Simulation summary

Calculations on hexagonal YGaO3 (space group P6_3cm) with GW (G₀W₀@r2SCAN) yield a computed largest eigenvalue gap in the neighborhood of the Fermi level of 5.053 eV and a computed E_LUMO − E_HOMO of 5.053 eV.
With HISS, we obtain for Pt1 Rh2 V1 (space group Ama2) a computed energy band gap of 0.00 eV.
With DFT (PBEsol), we obtain for the (010) surface of AuAsTe (space group Cm) (8.0 Å film) a work function φ of 4.57 eV.
With hybrid DFT (HSE06), we obtain for platinum replacing ruthenium (Pt_Ru) in Rh2 Ru1 Ta1 (space group P4/mmm) (1 in every 8 substituted) an average DOS within approximately ±0.4 eV of the Fermi level of 0.442 states/eV per atom.